Calculated properties

We ran DFT (r2SCAN) on polar o-ZrO<sub>2</sub> co-doped on the cation sublattice with Y (6.25%) and Nb (6.25%) ((001) film at +2% biaxial strain, one quasi-random Zr28Y2Nb2O64 cell, single domain, axis 1 the long one and 3 along the polarization as counted from fluorite) (remark: not checked against measurements) and found that its elastic modulus C11 is 154 GPa, its elastic modulus C22 is 330 GPa, its elastic modulus C33 is 333 GPa, its elastic modulus C23 is 95 GPa, its elastic modulus C13 is 36 GPa and its elastic modulus C12 is 28 GPa.
We ran hybrid DFT (HSE06) on (Na, Y)-codoped w-ZnO with Na on 8.33% and Y on 8.33% of cation sites (stress-free, one quasi-random Zn40Na4Y4O48 cell, single domain) (remark: not checked against measurements) and found that its elastic modulus C11 is 181 GPa, its elastic modulus C12 is 106 GPa, its elastic modulus C13 is 93 GPa, its elastic modulus C33 is 157 GPa and its elastic modulus C44 is 38 GPa.
When (Ca, Ge)-codoped w-AlN with Ca on 12.5% and Ge on 12.5% of cation sites (stress-free, one quasi-random Al36Ca6Ge6N48 cell, single domain) is calculated with DFT (r2SCAN) (remark: not checked against measurements), the elastic modulus C11 is 322 GPa, the elastic modulus C12 is 130 GPa, the elastic modulus C13 is 102 GPa, the elastic modulus C33 is 312 GPa and the elastic modulus C44 is 96 GPa.
We ran DFT (LDA) on wurtzite GaN with Ca on 8.33% of the cation sites and Zr on 8.33% of the cation sites ((0001) film at 0% biaxial strain, one quasi-random Ga40Ca4Zr4N48 cell, single domain) (remark: not checked against measurements) and found that its elastic modulus C11 is 298 GPa, its elastic modulus C12 is 137 GPa, its elastic modulus C13 is 113 GPa, its elastic modulus C33 is 297 GPa and its elastic modulus C44 is 77 GPa.
When Pca2_1 Hf<sub>0.5</sub>Zr<sub>0.5</sub>O<sub>2</sub>:(Gd,Ce) with 12.5% Gd and 6.25% Ce on the cation sublattice and 3.12% charge-compensating V_O on the O sublattice (stress-free, one quasi-random Hf13Zr13Gd4Ce2O62 cell, single domain, axis 1 the long one and 3 along the polarization as counted from fluorite) is calculated with DFT (r2SCAN) (remark: not checked against measurements; the polar phase is strongly distorted; a more distorted form of the stress-free polar phase is lower), the elastic modulus C11 is 321 GPa, the elastic modulus C22 is 391 GPa, the elastic modulus C33 is 390 GPa, the elastic modulus C23 is 137 GPa, the elastic modulus C13 is 116 GPa and the elastic modulus C12 is 123 GPa.
We ran hybrid DFT (HSE06) on polar orthorhombic (Pca21) ZrO2 with Sc on 6.25% of the cation sites and compensating vacancies on 1.56% of the O sites (stress-free, one quasi-random Zr30Sc2O63 cell, single domain, axis 1 the long one and 3 along the polarization as counted from fluorite) (remark: not checked against measurements) and found that its elastic modulus C11 is 341 GPa, its elastic modulus C22 is 394 GPa, its elastic modulus C33 is 396 GPa, its elastic modulus C23 is 130 GPa, its elastic modulus C13 is 100 GPa and its elastic modulus C12 is 133 GPa.
When Ga-doped polar orthorhombic ZrO<sub>2</sub> (Pca2₁) with Ga on 12.5% of cation sites and charge-compensating vacancies on 3.12% of O sites ((001) film at 0% biaxial strain, one quasi-random Zr28Ga4O62 cell, single domain, axis 1 the long one and 3 along the polarization as counted from fluorite) is calculated with DFT (PBEsol) (remark: not checked against measurements; the polar phase is strongly distorted), the elastic modulus C11 is 273 GPa, the elastic modulus C22 is 349 GPa, the elastic modulus C33 is 357 GPa, the elastic modulus C23 is 125 GPa, the elastic modulus C13 is 98 GPa and the elastic modulus C12 is 123 GPa.
When (Mg, Ta)-codoped w-AlN with Mg on 25% and Ta on 12.5% of cation sites (stress-free, one quasi-random Al30Mg12Ta6N48 cell, single domain) is calculated with DFT (LDA) (remark: not checked against measurements), the elastic modulus C11 is 301 GPa, the elastic modulus C12 is 134 GPa, the elastic modulus C13 is 118 GPa, the elastic modulus C33 is 216 GPa and the elastic modulus C44 is 90 GPa.
We ran r2SCAN+rVV10 on Ba-doped polar orthorhombic Hf<sub>0.5</sub>Zr<sub>0.5</sub>O<sub>2</sub> (Pca2₁) with Ba on 3.12% of cation sites and charge-compensating vacancies on 1.56% of O sites ((111) film at -3% biaxial strain, one quasi-random Zr16Hf15BaO63 cell, single domain, axis 1 the long one and 3 along the polarization as counted from fluorite) (remark: not checked against measurements) and found that its elastic modulus C11 is 432 GPa, its elastic modulus C22 is 378 GPa, its elastic modulus C33 is 351 GPa, its elastic modulus C23 is 122 GPa, its elastic modulus C13 is 137 GPa and its elastic modulus C12 is 178 GPa.
When wz-GaN with a cation-site Sc concentration of 50% ((0001) film at -3% biaxial strain, one quasi-random Ga24Sc24N48 cell, single domain) is calculated with DFT (LDA) (remark: not checked against measurements), the elastic modulus C11 is 281 GPa, the elastic modulus C12 is 165 GPa, the elastic modulus C13 is 144 GPa, the elastic modulus C33 is 224 GPa and the elastic modulus C44 is 61 GPa.
We ran r2SCAN+rVV10 on (Ca, Ti)-codoped w-AlN with Ca on 25% and Ti on 25% of cation sites (stress-free, one quasi-random Al24Ca12Ti12N48 cell, single domain) (remark: not checked against measurements) and found that its elastic modulus C11 is 248 GPa, its elastic modulus C12 is 133 GPa, its elastic modulus C13 is 115 GPa, its elastic modulus C33 is 195 GPa and its elastic modulus C44 is 78 GPa.
We ran r2SCAN+rVV10 on polar orthorhombic (Pca21) HfO2 ((011) film at 0% biaxial strain, single domain, axis 1 the long one and 3 along the polarization as counted from fluorite) (remark: not checked against measurements) and found that its elastic modulus C11 is 414 GPa, its elastic modulus C22 is 420 GPa, its elastic modulus C33 is 408 GPa, its elastic modulus C23 is 135 GPa, its elastic modulus C13 is 121 GPa and its elastic modulus C12 is 160 GPa.